1. Ir1 Li7 Mn4 O12 (C2): MACE-MPA-0 (machine-learned potential) bulk modulus 108 GPa
2. Fe1 O6 Ru1 Sb2 (R3): PET-OMat-S (machine-learned potential) bulk modulus 49 GPa